Ra2PdO3(0 0 1) surface in Immm, film thickness 6.7 Å by r2SCAN+SOC -> ionization potential (IP) 2.03 eV